MgPd2Cu (I4/mmm), pair: Cu Pd; PET-MAD, in a cluster expansion on structures that the potential relaxed and DFT didn't (remark: or higher); temperature of full disorder by a learned potential's cluster expansion 4000 K
Sr4GaSb (Pnma), pair: Ga Sb; PET-MAD, in a cluster expansion on structures that the potential relaxed and DFT didn't (remark: or higher); temperature of full disorder by a learned potential's cluster expansion 4000 K
YCu2Al5 (Immm), pair: Al Cu; PET-MAD, in a cluster expansion on structures that the potential relaxed and DFT didn't (remark: or higher); temperature of full disorder by a learned potential's cluster expansion 4000 K
ZrAsTe (Immm), pair: As Te; PET-MAD, in a cluster expansion on structures that the potential relaxed and DFT didn't (remark: or higher); temperature of full disorder by a learned potential's cluster expansion 4000 K
full-Heusler Co2FeSi, pair: Co Fe; PET-OMATPES, in a cluster expansion on structures that the potential relaxed and DFT didn't (remark: or higher); temperature of full disorder by a learned potential's cluster expansion 4000 K